Computed values

formula & symmetry & system & theory & remark & result & experimental value \\
\hline
VFe2Al & Fm-3m & - & DFT (LDA) & - & lowest optical phonon at the zone centre (negative if imaginary) 244.4 cm⁻¹ & - \\
TiGeO4 & Cmmm & lattice parameters set to ZrGeO4 values & DFT (LDA) & - & calculated smallest direct gap 0.837 eV & - \\
Zn4S3Se & P3m1 & [0001] axis strained uniaxially by -1% & DFT (LDA) & - & calculated band gap 1.65 eV & - \\
tulameenite (FePt2Cu) & - & - & DFT-PBEsol & not the ground state & net magnetic moment 0.99 μB/atom & - \\
GaSbP6 & R3m & +2% (0001) biaxial strain & DFT-PBEsol & - & density of states within about 0.2 eV of the Fermi level 0.187 states/eV per atom; energy relative to the unstrained cell 6.133 meV/atom; mean in-plane stress, positive in tension 2.635 GPa & - \\
CaF2 & Fm-3m & - & DFT-PBEsol & - & lattice constant a 5.418 Å; density 3.260 g/cm³; mean distance to the nearest neighbour 2.346 Å; shortest distance from Ca to its first shell of neighbours 2.346 Å; longest distance from Ca to its first shell of neighbours 2.346 Å & a = 5.464 Å (298 K), density = 3.2 g/cm³ (fluorite, specific gravity) \\
RbBSe3 & P2_1/c & +0.8% (100) biaxial strain & DFT-r2SCAN & - & calculated band gap 1.89 eV & - \\
AlGa3P4 & P-43m & -1.2% (001) biaxial strain & PET-MAD-S 1.6 (machine-learned potential) & - & volume 20.0 Å³/atom & - \\
FeIr3 & Pm-3m & - & PET-OMat-S (machine-learned potential) & not the ground state & shear modulus (Hill average) 160.1 GPa; Young's modulus (Hill average) 353.8 GPa; elastic constant C11 300.1 GPa; elastic constant C12 73.94 GPa; elastic constant C44 202.1 GPa; Poisson's ratio (Hill average) 0.105 & - \\
ReMoO6 & Pmm2 & - & DFT-PBEsol & - & density 5.810 g/cm³; mean distance to the nearest neighbour 1.847 Å; lattice constant a 3.767 Å; lattice constant b 7.547 Å; lattice constant c 3.802 Å; mean distance from the Re site to its 5 nearest neighbours 1.874 Å & - \\
InSe & - & nanosheet & PBE0@PBE & - & calculated smallest direct gap 3.404 eV & - \\
B-type Y2O3 & - & - & DFT-PBE & - & formation energy -3.57 eV/atom & Y2O3 (Ia-3): formation enthalpy = -440 kcal/mol, or -3.82 eV/atom (298 K) \\
ferroelectric LiTaO3 & R3c & +0.5% uniaxial strain along [11-20] & DFT (LDA) & - & energy relative to the unstrained cell 0.164 meV/atom; uniaxial stress, positive in tension 1.045 GPa & - \\
LiPd & Pm-3m & lattice parameters set to MgPd values & DFT-PBEsol & - & density of states within about 0.2 eV of the Fermi level 0.333 states/eV per atom; mean Fermi velocity 7.482 10⁵ m/s & - \\
rutile MoO2 & P4_2/mnm & [110] axis strained uniaxially by -2% & DFT (LDA) & - & calculated band gap 0.00 eV & - \\
Ti2CN & P4/mmm & +2% uniaxial strain along [100] & DFT-PBEsol & - & lattice constant c 4.235 Å; density 5.214 g/cm³; mean distance to the nearest neighbour 2.117 Å; shortest distance from Ti to its first shell of neighbours 2.117 Å; longest distance from Ti to its first shell of neighbours 2.140 Å; mean transverse strain -0.410 % & - \\
Li2BaSrH6 & P4/mmm & - & PBE0@PBE & - & calculated smallest direct gap 3.629 eV & - \\
K2ClBr & R-3m & [11-20] axis strained uniaxially by +3% & DFT-PBE & without LO-TO splitting & highest zone-center phonon frequency 139 cm-1 & - \\
LuGa2AlO6 & R3 & R3 configuration, 100% heteroatomic pairs & SevenNet-l3i5 (machine-learned potential) & - & volume 10.6 Å³/atom & - \\
CuPt-ordered Ga2PAs & R3m & +2% (0001) biaxial strain & SCAN & - & volume 22.3 Å³/atom & - \\
SiGe & Imm2 & ε_biax = -1.5% in the (001) plane, all other strains zero & DFT (LDA) & - & calculated band gap 0.00 eV & Si0.5Ge0.5 (alloy, amorphous): optical gap = 1.45 eV (film, hydrogenated a-Si,Ge:H, about 50 at.% Ge, glow discharge, Tauc plot) \\
PbMnCl6 & Pmma & - & HSE03 & doubtful: the step to a band edge, which was taken from another method's bands, may not hold here & calculated band gap 0.00 eV & - \\
SnGeSeTe & Pmc2_1 & -1% (100) biaxial strain & r2SCAN+rVV10 & - & hole mass (harmonic mean over directions) 0.282 m_e; energy relative to the unstrained cell 0.993 meV/atom; mean in-plane stress, positive in tension -0.489 GPa & - \\
TaNbCo6 & P4/mmm & - & WC & - & formation energy -0.23 eV/atom & - \\